DFT results

A self-trapped electron in BeO (space group P42/mnm) was studied in r²SCAN (remark: no self-trapped carrier was found), where its self-trapping energy EST equals 0.00 eV.
A self-trapped hole in InGaS3 (space group Cmc21) was studied in r2SCAN+rVV10, where its self-trapping energy EST equals 0.09 eV, its trap level above the valence band edge equals 0.50 eV and its distortion energy E_dist equals 0.41 eV.
A self-trapped hole in Na4CdU3N8 (space group R-3m) was studied in r²SCAN (remark: no self-trapped carrier was found), where its self-trapping energy EST equals 0.00 eV.
Within r²SCAN, an excess electron self-trapped as a small polaron in chalcopyrite MgSnP₂ (remark: no self-trapped carrier was found) is found to have a self-trapping energy EST of 0.00 eV.
An excess electron self-trapped as a small polaron in tetragonal SrAu₂O₄ (space group I4₁/a, tetragonal) was studied in r²SCAN, where its self-trapping energy EST equals 0.14 eV, its level position below the CBM equals 0.69 eV, its distortion energy E_dist equals 0.55 eV and its barrier height for site-to-site hopping equals 0.09 eV.
A self-trapped hole in Zn4Se3S (space group R3m) was studied in r²SCAN (remark: no self-trapped carrier was found), where its self-trapping energy EST equals 0.00 eV.
A self-trapped hole (STH) in trigonal CaBr₂·6H₂O (space group P321, trigonal) was studied in r2SCAN+rVV10, where its self-trapping energy EST equals 0.91 eV, its trap level above the valence band edge equals 2.58 eV, its distortion energy E_dist equals 1.67 eV and its barrier height for site-to-site hopping equals 0.13 eV.
A self-trapped hole in PdSeO3 (space group C2/m) was studied in r2SCAN+rVV10 (remark: no self-trapped carrier was found), where its self-trapping energy EST equals 0.00 eV.
Within r²SCAN, a self-trapped hole (STH) in rhombohedral SmOF (space group R3̄m, rhombohedral) is found to have a self-trapping energy EST of 0.76 eV, a trap level above the valence band edge of 2.28 eV, a distortion energy E_dist of 1.52 eV and a barrier height for site-to-site hopping of 0.13 eV.
Within r2SCAN+rVV10, an excess electron self-trapped as a small polaron in rhombohedral K₃Au₃Sb₂ (space group R3̄m, rhombohedral) (remark: no self-trapped carrier was found) is found to have a self-trapping energy EST of 0.00 eV.
An excess electron self-trapped as a small polaron in alpha-Zn₂V₂O₇ was studied in r²SCAN, where its self-trapping energy EST equals 0.33 eV, its level position below the CBM equals 0.88 eV and its distortion energy E_dist equals 0.55 eV.
Within r2SCAN+rVV10, a self-trapped hole in BaCaTe4 (space group P4/nbm) (remark: no self-trapped carrier was found) is found to have a self-trapping energy EST of 0.00 eV.
Within r2SCAN+rVV10, a self-trapped electron in Rb4Th2(P2Se6)3 (space group P-1) (remark: the carrier may be free) is found to have a self-trapping energy EST of 0.33 eV, a level position below the CBM of 0.90 eV and a distortion energy E_dist of 0.57 eV.
Within r²SCAN, a self-trapped hole in DyMoO4Cl (space group C2/m) is found to have a self-trapping energy EST of 0.85 eV, a trap level above the valence band edge of 2.21 eV and a distortion energy E_dist of 1.36 eV.
An excess electron self-trapped as a small polaron in orthorhombic Ba₂Ge₂Te₅ (space group Pna2₁, orthorhombic) was studied in r2SCAN+rVV10 (remark: no self-trapped carrier was found), where its self-trapping energy EST equals 0.00 eV.
A self-trapped hole in Al2GeO4F2 (space group Pnma) was studied in r²SCAN, where its self-trapping energy EST equals 0.92 eV, its trap level above the valence band edge equals 2.44 eV, its distortion energy E_dist equals 1.52 eV and its barrier height for site-to-site hopping equals 0.41 eV.
Within r2SCAN+rVV10, a self-trapped hole (STH) in orthorhombic Sr₂YAlTe₅ (space group Cmc2₁, orthorhombic) (remark: no self-trapped carrier was found) is found to have a self-trapping energy EST of 0.00 eV.
A self-trapped hole (STH) in γ-Si₃N₄ (space group Fd3̄m, cubic) was studied in r²SCAN (remark: no self-trapped carrier was found), where its self-trapping energy EST equals 0.00 eV.
Within r²SCAN, a self-trapped electron in BaZn2O3 (space group Immm) (remark: no self-trapped carrier was found) is found to have a self-trapping energy EST of 0.00 eV.
An excess electron self-trapped as a small polaron in orthorhombic Ba₂CaF₆ (space group Immm, orthorhombic) was studied in r²SCAN (remark: the carrier may be free), where its self-trapping energy EST equals 0.68 eV, its level position below the CBM equals 2.10 eV and its distortion energy E_dist equals 1.42 eV.
A self-trapped hole in chalcopyrite MgSiAs2 (space group I-42d) was studied in r²SCAN (remark: no self-trapped carrier was found), where its self-trapping energy EST equals 0.00 eV.
A self-trapped hole (STH) in monoclinic Ta₂O₅ (space group Cm, monoclinic) was studied in r²SCAN, where its self-trapping energy EST equals 0.72 eV, its trap level above the valence band edge equals 1.91 eV and its distortion energy E_dist equals 1.19 eV.
Within r2SCAN+rVV10, a self-trapped hole (STH) in monoclinic Cd₂ZnTe₃ (space group Cc, monoclinic) (remark: no self-trapped carrier was found) is found to have a self-trapping energy EST of 0.00 eV.
A self-trapped hole (STH) in monoclinic CuInW₂O₈ (space group C2/c, monoclinic) was studied in r²SCAN (remark: no self-trapped carrier was found), where its self-trapping energy EST equals 0.00 eV.